Within PBEsol, ordered Mo0.5W0.5N (No. 156) (2:2 superlattice) is found to have a near-Fermi-level density of states (DOS, window half-width ≈ 0.4 eV) of 0.368 states/eV per atom.
AlMnSi (No. 129) was studied in rSCAN, where its near-Fermi-level density of states (DOS, window half-width ≈ 0.4 eV) equals 0.363 states/eV per atom, its spin polarization P close to the Fermi level equals -17.30 % and its highest spin magnetic moment among all atomic sites equals 1.909 Bohr magnetons.